First-principles data

Task: estimate the r²SCAN+D3(BJ) result for rock-salt HgO [Fm-3m] (remark: doubtful: two programs disagree under rev-vdW-DF2).
Answer: energy difference ΔE with respect to the P3221 phase 119.0 meV atom⁻¹